HSE06 gives the (11-20) face of ZrAgAl (space group P-6m2) (slab thickness = 11.2 Å) a mean density of states in a window of roughly ±0.2 eV centred on EF of 0.649 states/eV per atom.

PBEsol predicts that the (110) face of Ta3Mo4Cr (space group P4/mmm) (slab thickness = 8.9 Å) has a workfunction of 4.65 eV.

HISS gives the point defect Ru_Rh^× in RuRh4 (space group C2/m) (calculated in a cell of 30 atoms) a mean density of states in a window of roughly ±0.4 eV centred on EF of 0.807 states/eV per atom.

PBEsol predicts that Pb substituting for In (site 3 of 5) in In5N3P2 (space group Cm) (1 in 15) has a substitution energy E_sub of 1.29 eV.

r2SCAN+D3(BJ) predicts that the point defect Cl_Se (site 5 of 7) in W3MoSe7Te (space group Pm) (site fraction 1/28) has an a of 5.755 Å, a lattice constant b of 3.327 Å, a unit cell dimension c of 13.21 Å, a doped-site bond distance d_avg, averaged over the 3 nearest neighbours of 2.488 Å and a volume change per atom of -0.379 %.

r²SCAN predicts that the (10-10) face of Ti2Cu3Al (space group P6_3/mmc) (slab thickness = 8.5 Å) has a mean density of states in a window of roughly ±0.2 eV centred on EF of 0.621 states/eV per atom, a spin polarization near the Fermi level of 14.95 % and a highest spin magnetic moment among all atomic sites of 1.224 μB.

r²SCAN predicts that the point defect v_Cu^× (next to 8 Cu and 4 Pt) in FePtCu2 (space group P4mm) (calculated in a cell of 32 atoms) has a mean density of states in a window of roughly ±0.4 eV centred on EF of 0.540 states/eV per atom, a spin polarization near the Fermi level of -42.99 %, a net spin magnetization integrated over the cell of 26.91 μB and a highest spin magnetic moment among all atomic sites of 3.230 μB.

r2SCAN+SOC predicts that Pb substituting for Al in Zr6AlC4 (space group P21/m) (1 in 4) (remark: doubtful: it includes the strain energy of another functional's geometry) has a substitution energy E_sub of 0.08 eV.

WC predicts that the point defect Y_La in LaTiPO (space group P4/nmm) (site fraction 1/8) (remark: doubtful: it includes the strain energy of another functional's geometry) has a substitution energy E_sub of -0.04 eV.

WC gives the (101) face of PtCuGa4 (space group P4/mmm) (slab thickness = 6.7 Å) (remark: doubtful: it includes the strain energy of another functional's geometry) a specific surface energy of 1.03 J/m².

PBEsol gives Rh substituting for Zr in La2Zr2O7 (space group Fd-3m) (1 in 8) a net spin magnetization integrated over the cell of 1 μB and a highest spin magnetic moment among all atomic sites of 0.569 μB.

PET-OMat-S (machine-learned potential) gives HfMoAs (space group P-62m) an incompressibility of 181 GPa.